DFT results

| compound | space group | case | theory | remark | result |
|---|---|---|---|---|---|
| zinc-blende GaAs | - | (B_{Ga} + O_{As}) complex, charge 0, spin 1/2, about C3v symmetry, nucleus: Ga with 4 As at 2.45 to 2.47 Å, 3.61 Å from the atom with the most spin, mean of 3 alike | r²SCAN on HSE06 geometries | this charge is never the stable one | spin density integrated over the atom's Voronoi cell 0.040 electrons |
| ZB InP | - | In_{P}, charge 0, spin 1, about C3v symmetry, nucleus: P with 4 In at 2.53 to 2.56 Å, 4.34 Å from the atom with the most spin, mean of 3 alike | HSE06 | - | spin density integrated over the atom's Voronoi cell 0.029 electrons; s-projected spin magnetization within the atom's PAW sphere 0.001 electrons; net p-electron spin within the atom's projector augmented-wave sphere 0.014 electrons; d-orbital spin population in the atom's PAW sphere 0.001 electrons |
| cubic GaP | - | (O_{P} + Si_{Ga}) complex, charge +1, spin 1/2, about Cs symmetry, nucleus: Ga with 4 P at 2.36 to 2.38 Å, 3.8 Å from the atom with the most spin, mean of 2 alike | PBEsol on HSE06 geometries | this charge is never the stable one | spin density integrated over the atom's Voronoi cell 0.012 electrons |
| alpha-quartz SiO2 | P3_221, trigonal | (Hf_{Si} + P_{Si}) complex, charge 0, spin 1/2, about C1 symmetry, nucleus: Si with 4 O at 1.60 to 1.63 Å, 3.14 Å from the atom with the most spin | HSE06 | this charge is never the stable one | spin density integrated over the atom's Voronoi cell 0.009 electrons; s-projected spin magnetization within the atom's PAW sphere 0.001 electrons; net p-electron spin within the atom's projector augmented-wave sphere 0.003 electrons; d-orbital spin population in the atom's PAW sphere 0.003 electrons |
| m-ZrO2 | - | (Si_{Zr} + Sr_{Zr}) complex, charge -1, spin 1/2, about C1 symmetry, nucleus: Zr with 7 O at 2.07 to 2.28 Å, 2.17 Å from the atom with the most spin | HSE06 | this charge is never the stable one | spin density integrated over the atom's Voronoi cell -0.001 electrons; s-projected spin magnetization within the atom's PAW sphere -0.001 electrons; d-orbital spin population in the atom's PAW sphere -0.003 electrons |
| hexagonal La2O3 | P-3m1 | Al on La's site next to a vacancy of O, charge -1, spin 1/2, on the O site with 4 La at a mean 2.39 Å, about Cs symmetry, nucleus: La with 7 O at 2.36 to 2.77 Å, 4.01 Å from the atom with the most spin, mean of 2 alike | DD-PBE0 on HSE06 geometries | - | spin density integrated over the atom's Voronoi cell 0.003 electrons |
| 4H-SiC | - | (Be_{Si} + F_{i}) complex, 4H polytype, charge 0, spin 1/2, on the hexagonal site of Si, about Cs symmetry, nucleus: F with 1 C at 1.48 Å and 1 Be at 1.52 Å, part of the defect, 2.29 Å from the atom with the most spin | r²SCAN on HSE06 geometries | - | spin density integrated over the atom's Voronoi cell 0.032 electrons |
| monoclinic HfO2 | - | (Sr_{Hf} + Ta_{Hf}) complex, charge -2, spin 1/2, about C1 symmetry, nucleus: Hf with 7 O at 2.07 to 2.26 Å, 3.41 Å from the atom with the most spin | PBEsol on HSE06 geometries | - | spin density integrated over the atom's Voronoi cell 0.022 electrons |
| diamond-cubic Ge | Fd-3m, cubic | (N_{Ge} + Si_{Ge}) complex, at the measured lattice, charge 0, spin 1/2, about Cs symmetry, nucleus: Ge with 4 Ge at 2.45 Å, 4.0 Å from the atom with the most spin, mean of 2 alike | PBEsol on HSE06 geometries | - | spin density integrated over the atom's Voronoi cell 0.032 electrons |
| zinc-blende Si0.5Ge0.5 | - | Ag_{Si}, an ordered alloy, charge -2, spin 1/2, about C1 symmetry, nucleus: Si with 4 Ge at 2.39 to 2.41 Å, 2.39 Å from the atom with the most spin | DD-PBE0 on HSE06 geometries | - | spin density integrated over the atom's Voronoi cell 0.037 electrons |
| alpha-Al2O3 | R-3c, rhombohedral | (Y_{Al} + O_{i}) complex, charge -1, spin 1/2, about C1 symmetry, nucleus: Y with 7 O at 2.09 to 2.30 Å, part of the defect, 3.87 Å from the atom with the most spin | HSE06 | this charge is never the stable one | spin density integrated over the atom's Voronoi cell 0.012 electrons; s-projected spin magnetization within the atom's PAW sphere 0.002 electrons; net p-electron spin within the atom's projector augmented-wave sphere 0.010 electrons; d-orbital spin population in the atom's PAW sphere 0.015 electrons; Nf↑ − Nf↓ in the atom's PAW sphere 0.004 electrons |
| c-Si | - | (In_{Si} + Co_{i}) complex, charge 0, spin 1, about C3v symmetry, nucleus: Si with 4 Si at 2.35 to 2.36 Å, 4.52 Å from the atom with the most spin, mean of 3 alike | DD-PBE0 on HSE06 geometries | - | spin density integrated over the atom's Voronoi cell 0.007 electrons |
| HfSiO4 | I4_1/amd, tetragonal | (P_{Si} + Y_{Hf}) complex, charge +1, spin 1/2, about Cs symmetry, nucleus: Y with 8 O at 2.19 to 2.48 Å, part of the defect, 2.48 Å from the atom with the most spin | r²SCAN on HSE06 geometries | - | spin density integrated over the atom's Voronoi cell -0.004 electrons |
| cassiterite (SnO2) | - | (Zn_{Sn} + V_{O}) complex, charge +1, spin 1/2, about Cs symmetry, nucleus: Sn with 6 O at 2.04 to 2.08 Å, 4.77 Å from the atom with the most spin, mean of 2 alike | HSE06 | - | spin density integrated over the atom's Voronoi cell 0.000 electrons |
| ZnGaInO4 | P2/m, monoclinic | Re_{Ga}, Ga and Zn ordered in rows, charge +1, spin 3/2, about C1 symmetry, nucleus: In with 6 O at 2.13 to 2.25 Å, 3.7 Å from the atom with the most spin | HSE06 | - | spin density integrated over the atom's Voronoi cell 0.005 electrons; s-projected spin magnetization within the atom's PAW sphere 0.003 electrons; net p-electron spin within the atom's projector augmented-wave sphere 0.003 electrons; d-orbital spin population in the atom's PAW sphere 0.001 electrons |
| β-Si3N4 | P6_3/m, hexagonal | (C_{N} + Si_{N}) complex, charge -1, spin 1/2, on the N site with 3 Si at a mean 1.73 Å and the N site with 3 Si at a mean 1.73 Å, about C1 symmetry, nucleus: Si with 4 N at 1.69 to 1.74 Å, 3.05 Å from the atom with the most spin | DD-PBE0 on HSE06 geometries | this charge is never the stable one | spin density integrated over the atom's Voronoi cell 0.011 electrons |